compound & symmetry & functional & result \\
\hline
Al$_{5}$O$_{6}$(BO$_{3}$) & Cmc2$_{1}$ & r2SCAN & mean phonon frequency (Al) 456 cm-1; mean phonon frequency (B) 928 cm-1; mean phonon frequency (O) 540 cm-1 \\
Ge3(PO4)F3 & P1 & r2SCAN & mean phonon frequency (Ge) 171 cm-1; mean phonon frequency (P) 640 cm-1; mean phonon frequency (O) 495 cm-1; mean phonon frequency (F) 240 cm-1 \\
RuZn3 & I4/mmm & r2SCAN & mean phonon frequency (Ru) 155 cm-1; mean phonon frequency (Zn) 163 cm-1 \\
KUO3I & P21/m & r2SCAN & mean phonon frequency (K) 101 cm-1; mean phonon frequency (U) 145 cm-1; mean phonon frequency (O) 394 cm-1; mean phonon frequency (I) 70 cm-1 \\
ordered MgTe$_{0.2}$Se$_{0.8}$ & I$\bar{4}$m2 & r2SCAN+rVV10 & mean phonon frequency (Mg) 245 cm-1; mean phonon frequency (Te) 98 cm-1; mean phonon frequency (Se) 134 cm-1 \\
Gd(SO$_{4}$)Cl & P2$_{1}$/c & r2SCAN & mean phonon frequency (Gd) 119 cm-1; mean phonon frequency (S) 699 cm-1; mean phonon frequency (Cl) 167 cm-1; mean phonon frequency (O) 512 cm-1 \\
Mn$_{2}$FeGaO$_{6}$ & P1 & r2SCAN+U & mean phonon frequency (Mn) 279 cm-1; mean phonon frequency (Fe) 239 cm-1; mean phonon frequency (Ga) 219 cm-1; mean phonon frequency (O) 435 cm-1 \\
CsLa$_{2}$CuTeS$_{3}$ & Cmcm & r2SCAN+rVV10 & mean phonon frequency (Cs) 61 cm-1; mean phonon frequency (La) 114 cm-1; mean phonon frequency (Cu) 93 cm-1; mean phonon frequency (Te) 91 cm-1; mean phonon frequency (S) 218 cm-1 \\
churchite-type YPO$_{4}$·2H$_{2}$O & - & r2SCAN+rVV10 & mean phonon frequency (Y) 189 cm-1; mean phonon frequency (H) 1665 cm-1; mean phonon frequency (P) 649 cm-1; mean phonon frequency (O) 472 cm-1 \\
BaF$_{3}$ & Pmmn & r2SCAN & mean phonon frequency (Ba) 101 cm-1; mean phonon frequency (F) 206 cm-1 \\
RbNb$_{2}$PS$_{10}$ & Pc & r2SCAN & mean phonon frequency (Rb) 48 cm-1; mean phonon frequency (Nb) 233 cm-1; mean phonon frequency (P) 413 cm-1; mean phonon frequency (S) 262 cm-1 \\
PbFeGe3O7(OH)2·H2O & P21/m & r2SCAN+U & mean phonon frequency (Pb) 68 cm-1; mean phonon frequency (Fe) 205 cm-1; mean phonon frequency (Ge) 291 cm-1; mean phonon frequency (O) 454 cm-1; mean phonon frequency (H) 1674 cm-1 \\